Simulation summary

According to r2SCAN meta-GGA, Sm₂W₃Si₄ in P2₁/c has a current spin polarization P (majority minus minority) of 0.00 %, a minimum plasma frequency over all directions of 1.69 eV, a largest principal value of the plasma frequency tensor of 2.37 eV, a resistivity–mean free path product of 38.2 10⁻¹⁶ Ω m², a ρλ along the best axis of 32.1 10⁻¹⁶ Ω m² and a ρλ along the worst axis of 58.9 10⁻¹⁶ Ω m².
According to r2SCAN meta-GGA, Sr₂CuAl₇ in P4mm has a current spin polarization P (majority minus minority) of 0.00 %, a minimum plasma frequency over all directions of 1.91 eV, a largest principal value of the plasma frequency tensor of 4.77 eV, a resistivity–mean free path product of 22.7 10⁻¹⁶ Ω m², a ρλ along the best axis of 17.0 10⁻¹⁶ Ω m² and a ρλ along the worst axis of 69.3 10⁻¹⁶ Ω m².